Computed values

| crystal | case | theory | remark | log10 of the rate constant of crossing the barrier in s⁻¹ (from the adsorbed state, 100 °C) | log10 of the rate constant of crossing the barrier in s⁻¹ (from the adsorbed state, 200 °C) | log10 of the rate constant of crossing the barrier in s⁻¹ (from the adsorbed state, 300 °C) | log10 of the rate constant of crossing the barrier in s⁻¹ (from the adsorbed state, 400 °C) |
|---|---|---|---|---|---|---|---|
| AlN(10-10) with every surface Al capped by one NH2 and every surface N by one H | reaction N-H* + AlH3(NEtMe2) → N-AlH2(NEtMe2)* + H2 (first ligand exchange), 0.93 nm² cell | transition-state theory on HSE06-D3(BJ)//r²SCAN+rVV10 | r2SCAN+rVV10 missed its lab check on barriers; a higher saddle may lie on the way | 2.1 | 4.3 | 5.8 | 6.8 |